DFT results

An F atom (bonded to 2 Hf of the surface) of reacted HF (split into F (on Hf) and H (on N)) on monoclinic HfO2(001) after amination, with bridge-bonded NH2 at 3.8 nm⁻² and bridge-bonded OH at 3.8 nm⁻² (coverage 0.95 per nm²) was studied in r2SCAN on r2SCAN+rVV10 geometries (remark: the surface is metastable, as it has a lower form; other products may be lower), where its Bader effective charge of fluorine in the ground state equals -0.77 e, its Q_Bader of F (final state, incl. core-hole charge) equals -0.01 e and its Bader electron gain ΔN of the adsorbate in response to core ionization (overestimates the transferred charge) equals 0.25.
Within r2SCAN on r2SCAN+rVV10 geometries, an F atom (bonded to Si, and to Mo of the surface) of intact adsorbed SiF2 on clean Mo(110) (coverage 0.89 per nm²) is found to have a Bader effective charge of fluorine in the ground state of -0.87 e, a Q_Bader of F (final state, incl. core-hole charge) of -0.12 e and a Bader electron gain ΔN of the adsorbate in response to core ionization (overestimates the transferred charge) of 0.68.
A surface F atom (bonded to 3 Zn; 3.0 Å below the adsorbate-free surface's top heavy atom; one of 2 alike) beside reacted BCl3 (split into BCl2 (on O) and Cl (on Zn)) on fluorinated wurtzite ZnO(10-10) (F coverage 11.9 nm⁻²) (coverage 0.75 per nm²) was studied in r2SCAN on r2SCAN+rVV10 geometries (remark: the surface is metastable, as it has a lower form; other products may be lower), where its Bader effective charge of fluorine in the ground state equals -0.79 e, its Q_Bader of F (final state, incl. core-hole charge) equals -0.08 e and its max–min spread in initial-state F 1s chemical shifts among like atoms equals 0.25 eV.
Within r2SCAN on r2SCAN+rVV10 geometries, an F atom (bonded to Mo; F-Mo 1.82 Å; one of 2 alike) of intact adsorbed MoF6 on bare GaN(10-10) surface (coverage 1.01 per nm²) is found to have a Bader effective charge of fluorine in the ground state of -0.53 e.
An F atom (in F5W; bonded to W) of the adsorbed product of the step O-H* + WF6 → O-WF5* + HF on amorphous Al2O3 surface with OH at an areal density of 7.2 nm⁻² (coverage 0.90 per nm²) was studied in r2SCAN on r2SCAN+rVV10 geometries (remark: one small patch, and a learned potential made the glass; the surface is metastable, as it has a lower form; the product may have lower forms; less sure, as electrons probably drifted into a level that the hole pulls down), where its Q_Bader of F (final state, incl. core-hole charge) equals 0.06 e and its Bader electron gain ΔN of the adsorbate in response to core ionization (overestimates the transferred charge) equals 0.27.